Calculated properties

crystal	space group	system	functional	remark	result
ZrGe3O8	No. 3	-	r²SCAN	doubtful	hole mass (harmonic mean over directions) 2.346 m_e
ordered CoSeBr0.5Cl0.5	No. 2	-	SCAN+rVV10	doubtful	hole mass (harmonic mean over directions) 1.941 m_e
Tl2PbI4	No. 12	-	PBEsol	doubtful	hole mass (harmonic mean over directions) 0.937 m_e
ordered Sb2Se0.25S1.25Te1.5	No. 8	-	rev-vdW-DF2	-	hole mass (harmonic mean over directions) 0.383 m_e; energy of mixing from Sb4Se3Te3 and Sb4S3Te3 in the R3m structure -1.620 meV/atom
ordered Rb0.25K0.75Na0.5Li0.5Te	No. 42	-	HSE06	doubtful	hole mass (harmonic mean over directions) 0.735 m_e
ordered In0.5Ga0.5Se	No. 156	nanosheet, 3 layers	LDA	-	hole mass (harmonic mean over directions) 1.962 m_e
ordered Cd0.375Hg0.625O	No. 1	-	rev-vdW-DF2	doubtful	hole mass (harmonic mean over directions) 1.401 m_e
Ga2S5	No. 87	-	r²SCAN	doubtful	hole mass (harmonic mean over directions) 0.845 m_e
γ-PdCl2	P21/c	sheet, 2 layers	rVV10	-	hole mass (harmonic mean over directions) 1.405 m_e
Ca2OCl2	No. 164	-	rVV10	-	hole mass (harmonic mean over directions) 1.365 m_e
CaLa2HfO6	P21/c	-	BEEF-vdW	doubtful	hole mass (harmonic mean over directions) 2.434 m_e
As2Se3	No. 164	nanosheet, 1 layer	MS1	-	hole mass (harmonic mean over directions) 0.485 m_e
In2Po5	No. 12	nanosheet, 2 layers	rVV10	-	hole mass (harmonic mean over directions) 0.448 m_e
ScBr2I	No. 12	-	r²SCAN+D3(BJ)-ATM+SOC	-	hole mass (harmonic mean over directions) 0.816 m_e
alpha-V2O5	No. 59	-	r²SCAN+D3(BJ)	-	hole mass (harmonic mean over directions) 2.496 m_e
MnC2O6	No. 148	-	rVV10	doubtful	hole mass (harmonic mean over directions) 1.784 m_e
YHBrI	No. 164	nanosheet, 1 layer	MS0	-	hole mass (harmonic mean over directions) 1.915 m_e
CsRbAuP	No. 40	-	r²SCAN	-	hole mass (harmonic mean over directions) 1.407 m_e
K3In2Br5	I4/mmm	-	r²SCAN+SOC	-	hole mass (harmonic mean over directions) 0.473 m_e
SrMgO2	No. 152	-	PBEsol	-	hole mass (harmonic mean over directions) 3.228 m_e; shear modulus (Hill average) 38.94 GPa; Young's modulus (Hill average) 102.4 GPa; elastic constant C11 154.0 GPa; elastic constant C12 78.91 GPa; elastic constant C13 56.62 GPa
SrTcO3	No. 12	-	LDA	doubtful	hole mass (harmonic mean over directions) 2.012 m_e
SrThBr6	No. 51	-	r²SCAN+D3(BJ)	-	hole mass (harmonic mean over directions) 1.381 m_e
Rb3TcO4	No. 121	-	PBEsol	doubtful	hole mass (harmonic mean over directions) 4.985 m_e
MgHg2SSe2	No. 36	-	PBEsol	-	hole mass (harmonic mean over directions) 0.139 m_e; shear modulus (Hill average) 14.59 GPa; Young's modulus (Hill average) 40.03 GPa; Poisson's ratio (Hill average) 0.372; longitudinal speed of sound in a polycrystal 3.346 km/s